compound & space group & case & method & remark & harmonic average of the effective mass of holes over crystal directions [m0] \\
\hline
ordered SrZr$_{0.5}$Ti$_{0.5}$O$_3$ & #87 & -1.5% biaxial strain in the (110) plane & PBE & doubtful & 2.215 \\